Calculated properties

Task: estimate the DFT-r2SCAN result for BaTb2O4 (No. 62).
Answer: average Ba Bader charge 1.51 e, average Tb Bader charge 2.14 e and average O Bader charge -1.45 e

Task: estimate the DFT-r2SCAN result for MnAgAuGa (No. 115).
Answer: average Mn Bader charge 0.91 e, average Ag Bader charge -0.26 e, average Au Bader charge -1.00 e and average Ga Bader charge 0.36 e